Simulation summary

an isolated Ag atom on a graphene sheet under 1.5% in-plane biaxial tensile strain was studied in transition-state theory on r2SCAN+rVV10 (remark: this method missed its lab check on barriers; the prefactor is assumed, and may be tenfold off; only a scale, as the barrier is under 3 kT), where its hopping rate per path in the easiest direction at 25 °C equals 6e+12 s⁻¹, its hopping rate per path in the easiest direction at 100 °C equals 7.5e+12 s⁻¹, its hopping rate per path in the easiest direction at 250 °C equals 1.1e+13 s⁻¹ and its hopping rate per path in the easiest direction at 400 °C equals 1.4e+13 s⁻¹.

interstitial H at the coincidence interface of tetragonal MoSi2(110) with O-terminated α-quartz SiO2(0001) (one solute atom per 1.59 nm², matched at 9:7 surface cells, rotated by 19°, SiO2 strained by 4.4% and 4%) was studied in DFT (PBEsol) (remark: not checked against measurements; an idealized interface, with no sites tried inside the SiO2; the partner has distorted), where its segregation energy at the most stable site, relative to an interstitial site in bulk MoSi2 (negative = favourable) equals -1.71 eV.

the gas-phase insertion pathway from RuCl2(CO)3 + SiCl2 to Ru(SiCl3)Cl(CO)3 was studied in PW6B95-D3(BJ)//ωB97X-D3(BJ) (remark: the same calculation in ωB97M-V missed its lab check on transition metals' reaction enthalpies), where its H(products) − H(reactants) at 298 K equals -281.6 kJ mol⁻¹.

CH2CCHNCH2 on θ-CuAl2(101), Al/Cu termination was studied in rev-vdW-DF2 (remark: this method missed its lab check), where its E_ad (negative = bound) equals -2.70 eV and its formation energy referenced to gas-phase CH4, NH3 and H2 equals 4.84 eV.

Within DD-PBE0 on HSE06 geometries, Mg_Hf-Si_Hf in Hf1 O4 Zr1 (space group Pc) (polar orthorhombic phase, Hf and Zr in alternate (001) planes, charge -1, spin 1/2, about C1 symmetry, nucleus: Zr with 7 O at 2.10 to 2.22 Å, 2.15 Å from the atom with the most spin) (remark: this charge is never the stable one; the isotropic part is numerically unsure by about 3 MHz; the isotropic part lacks core polarization) is found to have an a_iso(⁹¹Zr) of 8.38 MHz.

C on O's site with added H near the interface of amorphous Al2O3 on amorphous InGaZnO4 (1.2 Å into the amorphous InGaZnO4 from interface 1) was studied in HSE06 hybrid DFT (remark: one site in one model; a metastable level; the glass itself may hold the carrier; the passivant doesn't stay bonded at the defect; includes a wider rearrangement of the stack; an unsure charge correction; its depth differs with its charge; this method missed its lab check), where its Fermi level above the amorphous InGaZnO4 VBM at which charge states +6 and +5 have equal formation energy equals 0.85 eV.

Zn on Al's site next to Zn on Al's site in wurtzite AlN (space group P63mc) (charge +1, spin 3/2, about Cs symmetry, nucleus: Al with 4 N at 1.88 to 1.89 Å, 3.73 Å from the atom with the most spin, mean of 2 alike) was studied in PBEsol on HSE06 geometries (remark: rough, as it's sensitive to the k-mesh; the isotropic part lacks core polarization), where its ²⁷Al Fermi contact coupling A_iso equals -4.51 MHz and its b(²⁷Al) = (A_∥ − A_iso)/2 equals 0.59 MHz.

Within HSE06 hybrid DFT, Si_Hf-Va_Hf in hafnon (HfSiO4) (in its lowest form at each charge) (remark: the supercell may bias an open shell's anisotropy; not checked against measurements) is found to have an E_f(strained) − E_f(unstrained) for q = -1 at E_F = E_VBM, hydrostatic ΔV/V_0 = -1.5% of 116 meV, an E_f(strained) − E_f(unstrained) for q = -1 at E_F = E_VBM, hydrostatic ΔV/V_0 = +1.5% of -194 meV, an E_form(ε_biax = -2%) − E_form(ε_biax = 0), (001) plane, q = -1, E_F = E_V of -247 meV, an E_form(ε_biax = +2%) − E_form(ε_biax = 0), (001) plane, q = -1, E_F = E_V of -262 meV, an E_form(ε = -1%) − E_form(ε = 0), uniaxial σ ∥ [100], q = -1, E_F = E_V, lowest-energy orientation of -72 meV and an E_form(ε = +1%) − E_form(ε = 0), uniaxial σ ∥ [100], q = -1, E_F = E_V, lowest-energy orientation of -76 meV.

Within r2SCAN meta-GGA, a Ga vacancy near the SiO2/GaN(1-100) interface (6.3 Å into the GaN from interface 1, at a site bonded to 4 N, Fermi level at the VBM of GaN, against α-Ga) (remark: one site in one model; the defect moves or rebonds away from this site; not checked against measurements) is found to have an E_f (q = +4) of 7.52 eV, an E_f (q = +3) of 6.99 eV and an E_f (q = +2) of 7.36 eV.

aqueous [As(C4H2O6)(OH)3]²⁻ (octahedral, singlet, ligand bound by 2 alcohol O and 1 carboxyl O; ligand, in any protonation state: L-tartrate) was studied in ωB97M-V/SMD//B3LYP-D4 with no outer waters, where its As partial atomic charge (IAO) equals 2.06 e, its intrinsic atomic orbital (IAO) charge of the L-tartrate ligand equals -2.64 e, its mean IAO fragment charge per hydroxido ligand equals -0.47 e and its partial charge on the most positive H atom from intrinsic atomic orbital analysis equals 0.409 e.

Within ωB97M-V//r2SCAN+rVV10, Si2Cl6 adsorbed on fluorinated rutile TiO2(110), with 5.2 terminal F and 5.2 bridging F per nm² (coverage 0.87 per nm², intact) (remark: not checked against measurements; depends on the slab's thickness; the surface is metastable, as it has a lower form; at best metastable, as a reacted form is lower in r2SCAN+rVV10) is found to have an energy of adsorption, negative when adsorption is favorable of -0.58 eV.

Within r2SCAN+rVV10, the band of the antisymmetric Mo-O stretch of O bonded to Mo (one mode per cell) at the reacting site after the step O-H* + O-MoO2Cl* → (O)2MoO2* + HCl (earlier: MoO2Cl2 binds at O-H and loses Cl as HCl) on OH/H-terminated Si(100)-(2×1) (one of each per dimer, all OH on the same side of the dimer row) (1.2 nm² cell) (remark: the product may have lower forms) is found to have an average length of the bonds undergoing the stretching vibration of 1.699 angstrom and a k_∥ (Cartesian, interatomic, along the bond) of 45.9 eV/Å².

Within HSE06 on r2SCAN geometries, an In atom (bonded to 5 O; 2.72 Å from the defect) at interstitial H (charge +1; as a hydroxyl; nearest metals Zn at 2.4 Å, Zn at 2.5 Å, Zn at 2.5 Å, In at 2.6 Å and In at 2.7 Å) in non-crystalline In–Ga–Zn oxide with [In]:[Ga]:[Zn] = 5:1:3 (remark: such values missed their lab check, which had only other elements; a learned potential made the glass; the structure isn't a minimum in HSE06; includes a lasting rearrangement of the glass) is found to have a ¹¹⁵In quadrupolar coupling constant C_Q of -224 MHz.

Within rev-vdW-DF2, the TS geometry for migration of atomic fluorine into the Ti5Si3(0001) surface terminated by both Si and Ti (the most weakly bound atom of an adsorbed layer of 10.4 F atoms/nm² (5 per cell), with the others left on the surface, between its most stable site on the surface and that up to 2.15 Å deep) is found to have a largest shift in a host atom's position caused by all fluorine atoms in the cell of 1.71 angstrom and an elastic energy stored in the cell's host lattice by all its fluorine atoms of 5.28 eV.

The band of the skeletal bend at C bonded to Mo and O (mixed with the skeletal bend at Mo bonded to five C and O; torsion of OH bonded to Si; the 4th highest in wavenumber of 4 such; one mode per cell) at the reacting site after the step Mo(CO)6 → Mo(CO)5* + CO on α-cristobalite SiO2(101) surface with 4.9 single silanol groups per nm² (1.6 nm² cell) was studied in DFT (PBEsol) (remark: not checked against measurements; the product may have lower forms; less sure, as it couples to atoms that were held), where its absolute IR intensity A per cell (E-field perpendicular to the surface) equals 0.3 km/mol.

S_i in Co (space group Fm-3m) (ferromagnetic, most stable site, S next to 6 Co) was studied in RPBE (remark: rough, from a coarse k-mesh), where its relaxation volume equals 15.3 Å³.

Ni_i in m-HfO2 (in its lowest form at each charge) was studied in HSE06 hybrid DFT (remark: the supercell may bias an open shell's anisotropy; not checked against measurements), where its E_f(strained) − E_f(unstrained) for q = +1 at E_F = E_VBM, hydrostatic ΔV/V_0 = -1.5% equals 115 meV, its E_f(strained) − E_f(unstrained) for q = +1 at E_F = E_VBM, hydrostatic ΔV/V_0 = +1.5% equals -122 meV, its E_form(ε_biax = -2%) − E_form(ε_biax = 0), (001) plane, q = +1, E_F = E_V equals 256 meV, its E_form(ε_biax = +2%) − E_form(ε_biax = 0), (001) plane, q = +1, E_F = E_V equals -246 meV, its change in defect formation energy at -1% strain under uniaxial stress along [100], charge state +1, Fermi level at the VBM equals 56 meV and its change in defect formation energy at +1% strain under uniaxial stress along [100], charge state +1, Fermi level at the VBM equals -57 meV.

Ag_i in rhombohedral perovskite LaAlO3 was studied in DD-RSH-CAM (remark: a lower state may be missing; less sure for a partly filled d or f shell; r2SCAN misplaces the host's 4f levels; the host's gap may be too wide; this method missed its lab check), where its transition level ε(+3/+2) measured from the VBM equals 1.42 eV, its transition level ε(+3/+2) measured down from the CBM equals 5.00 eV, its transition level ε(+2/+1) measured from the VBM equals 2.22 eV and its transition level ε(+2/+1) measured down from the CBM equals 4.20 eV.

perovskite BaZrO3 with 1 Ga for Zr and 1 interstitial H in 8 formula units (lowest arrangement found, stress-free, space group P1, pseudocubic axes a ≤ b ≤ c) was studied in DFT-LDA (remark: not checked against measurements; includes local shifts around the defects), where its avg. Zr polar shift ∥ a equals 0.006 angstrom, its average Zr polar off-centering along b equals 0.001 angstrom, its average polar displacement of Zr along c equals 0.025 angstrom and its polarization P from ionic displacements and formal charges equals 0.4 μC/cm².

Randomly placed S atoms on Ir sites in Ir (space group Fm-3m) (12.0 per 100 lattice sites) was studied in DFT (PBEsol) (remark: many defects may have changed form on relaxing; not fully relaxed), where its calculated density equals 20.0 g/cm3 and its volume change relative to the perfect crystal with the same number of lattice sites (uncertainty at least 0.5 percentage points) equals 2.0 %.

CHF3 on the bare copper (100) surface (coverage 0.99 per nm², intact) was studied in r2SCAN+rVV10, where its shortest nonbonded F···Cu distance between adsorbate F and surface Cu equals 2.95 angstrom, its maximum change in C–F bond length upon adsorption equals 0.006 angstrom and its maximum change in C–H bond length upon adsorption equals 0.002 angstrom.

Within LAK on r2SCAN geometries, an O atom (bonded to 2 In and 1 Ga; 2.97 Å from the defect) at interstitial H (charge -1; as H on metal; nearest metals Ga at 1.7 Å, In at 2.1 Å, Ga at 2.5 Å, Ga at 3.1 Å and Ga at 3.4 Å) in amorphous In-Ga-O with In:Ga = 1:2 (remark: such values missed their lab check; a learned potential made the glass; usually not the lowest form at this charge) is found to have an electric quadrupole coupling constant C_Q of the O-17 nucleus of 5.47 MHz.

Within harmonic transition-state theory on optB88-vdW//rev-vdW-DF2, the reaction Ru(CH2CHCHCH2)(PhEt)* → Ru(cyclo[C(CHCH3)CHCHCHCHCH])(CH2CHCHCH2)* + H* on Ru(0001) precovered with 10.1 H per nm² (1.59 nm² cell, PhEt: ethylbenzene) (remark: the same calculation in rev-vdW-DF2 missed its lab check on clean surfaces' barriers; an adsorbate's ring lies on the surface, and has nearly left its metal; the search may have missed a lower arrangement of the layer; may be too fast, as any rise to the separated fragments isn't counted) is found to have a log₁₀ of the forward rate constant k_f (s⁻¹) at 200 °C of 7.9, a log₁₀ of the forward rate constant k_f (s⁻¹) at 300 °C of 8.7 and a log₁₀ of the forward rate constant k_f (s⁻¹) at 400 °C of 9.3.

Within r2SCAN+rVV10, the band of the O-H stretch of hydrogen-bonded OH bonded to Ga and In (the higher in wavenumber of 2 such; one mode per cell) at the reacting site after the step O-H* + WF6 → O-WF5* + HF on a-InGaZnO4 (6.9 OH/nm²) (1.2 nm² cell) (remark: one small patch, and a learned potential made the glass; the product may have lower forms) is found to have an average length of the bonds undergoing the stretching vibration of 0.972 angstrom, a k_∥ (Cartesian, interatomic, along the bond) of 45.5 eV/Å² and a hydrogen-bonding distance r(H···F) of 1.98 angstrom.

Within r2SCAN meta-GGA, F_O-Si_La in hexagonal La2O3 (space group P-3m1) (charge +2, at a 6-fold site of O, Cs symmetry, atom: the defect's F, with 5 La and 5 O as neighbours) is found to have a highest single-atom vibrational wavenumber with all other atoms frozen of 270 cm-1, a single-atom vibrational frequency along the axis of intermediate stiffness with all other atoms frozen of 201 cm-1 and an Einstein-oscillator wavenumber ν̃_E for one atom vibrating along its axis of smallest force constant in an otherwise rigid lattice of 196 cm-1.

Within optB88-vdW//rev-vdW-DF2, SiH3CH3 on Si-terminated tetragonal WSi2(112) with 8.0 preadsorbed Cl atoms per nm² (1.24 nm² cell) (remark: the same calculation in rev-vdW-DF2 missed its lab check on clean surfaces; the surface itself rearranges; the layer rearranges into a lower form than its reference; may include a further rebuilding of the surface) is found to have an E_ad (negative = bound) of -0.38 eV and an adsorption energy relative to that on the clean surface (positive = destabilized) of 0.00 eV.

the gas-phase oxidative addition RhCp + H2S → RhHCp(SH) was studied in transition-state theory with Eckart tunneling on ωB97M-V//ωB97X-D3(BJ) (remark: this method missed its lab check on rates; in ωB97M-V at 300 °C it's limited by collisions, so only an upper bound; part of the path wasn't followed, so the barrier may be higher; needs a change of spin, so may be far slower; overstated, as the saddle lies below the reactants; may be far slower at low pressure), where its log10 of the triplet-channel high-pressure limiting rate coefficient in cm³ molecule⁻¹ s⁻¹ at 100 °C equals -9.4, its log10 of the triplet-channel high-pressure limiting rate coefficient in cm³ molecule⁻¹ s⁻¹ at 200 °C equals -9.3, its log10 of the triplet-channel high-pressure limiting rate coefficient in cm³ molecule⁻¹ s⁻¹ at 300 °C equals -9.3 and its log10 of the triplet-channel high-pressure limiting rate coefficient in cm³ molecule⁻¹ s⁻¹ at 400 °C equals -9.3.

In_i in amorphous Ta3N5 (Fermi level at mid-gap) was studied in r2SCAN+rVV10 on r2SCAN geometries (remark: not checked against measurements; a learned potential made the glass), where its thermodynamically stable charge state equals 3 e.

An In atom (with a share of the trapped electrons; neighbours O at 2.02, 2.16 and 2.29 Å; nearest metal In at 2.89 Å; 2.79 Å from the defect) at interstitial H (charge -1; as a hydroxyl; nearest metals Zn at 2.6 Å, In at 2.6 Å, In at 2.7 Å, In at 2.8 Å and In at 2.8 Å) in amorphous In-Zn oxide (In:Zn = 5:1) was studied in r2SCAN meta-GGA (remark: a learned potential made the glass; it may ionize in a larger cell; metals trap two of the electrons, and in HSE06 such forms are almost never as stable as charge +1; includes a lasting rearrangement of the glass), where its excess s-electron population in the atomic sphere over that of the same atom in the absence of the defect equals 0.18.

Within LAK on r2SCAN geometries, an O atom (bonded to 2 In and 2 Ga; 3.41 Å from the defect) at an O vacancy (charge 0; the missing O was bonded to 4 In; nearest metals In at 1.7 Å, In at 1.9 Å, In at 2.3 Å, In at 2.4 Å and Ga at 3.5 Å) in amorphous In-Ga-O with In:Ga = 2:1 (remark: such values missed their lab check; a learned potential made the glass; it may ionize in a larger cell; the sign means little, as η is near 1) is found to have an electric quadrupole coupling constant C_Q of the O-17 nucleus of 3.18 MHz.

P2 V1 (space group C2/m) (r2SCAN structure, axes b < c < a) was studied in PBEsol + Boltzmann transport with a constant mean free path (remark: the same calculation in r2SCAN missed its lab check; a component's sign depends on the scattering that is assumed), where its orientationally averaged weak-field ordinary Hall coefficient at 295 K equals -6.46 ×10⁻¹⁰ m³/C.

Vanadium (V, which isn't a vacancy) on Dy's site in Dy2O3 (space group Ia-3) (on the 24d site with 6 O neighbours at a mean 2.28 Å) was studied in HSE06 hybrid DFT (remark: this method missed its lab check), where its q_max (stable charge states) equals 2 e and its lowest stable charge state q equals -1 e.